Sn3I4Br2 (Fdd2, orthorhombic)
functional: r2SCAN
total magnetic moment per atom: 0.00 Bohr magnetons per atom

Sc2GeTe (Cmcm), (010) surface
functional: r2SCAN
surface energy γ: 0.14 J m-2

sodium copper oxide NaCuO2 (C2/m, monoclinic)
functional: r2SCAN+U+rVV10
incompressibility: 78 GPa

Y5Ta2O12 (C2/m), (001) surface
functional: r2SCAN
surface energy γ: 1.24 J m-2

nickel silicide Ni7Si (P4332, cubic)
functional: r2SCAN
density: 8.71 g/cc
energy relative to the most stable decomposition products: 43 meV per atom
atomisation energy per atom: 4.83 eV/atom
total density of states (TDOS) at EF: 1.17 per eV per atom

ilmenite-type ZnTiO3 (0001) (R-3, rhombohedral), on: cation
functional: r2SCAN+U
H2O adsorption energy (ΔE_ads) at a cationic metal or metalloid center: -0.78 eV
NH3 adsorption energy (ΔE_ads) at a cationic metal or metalloid center: -0.87 eV
H2O adsorption energy minus NH3 adsorption energy on a metal/metalloid cation: 0.09 eV

ScZrRu2 intermetallic (Fm-3m, cubic), (211) facet
functional: r2SCAN
WF: 3.56 eV

VNi12CuZn2 intermetallic (P4/mmm, tetragonal), (221) facet
functional: r2SCAN
surface energy γ: 2.10 J m-2

scandium aluminum carbide Sc2Al2C3 (R-3m, rhombohedral)
functional: r2SCANh
calculated min. direct gap: 1.41 eV
density: 3.55 g/cc
energy relative to the most stable decomposition products: -49 meV per atom

AcCu3 intermetallic (R-3m, rhombohedral), (10-14) facet
functional: r2SCAN+rVV10
surface energy γ: 1.16 J m-2

zirconium nickel silicide Zr6Ni16Si7 (Fm-3m, cubic)
functional: r2SCAN
total magnetic moment per atom: 0.00 Bohr magnetons per atom

Pt14Te25 (P3)
functional: r2SCAN+rVV10
shear modulus of elasticity: 37 GPa
modulus of elasticity in tension: 95 GPa